Simulation summary

| Crystal | Method | Remark | Bond dissociation energy at 0 K [eV] |
|---|---|---|---|
| the gas-phase dissociation Si(OH)(OEt)2 → Si(OH)(OEt) + OEt | r2SCAN-D4//ωB97X-D3(BJ) | not checked against measurements; a structure keeps a stray imaginary mode | 2.88 |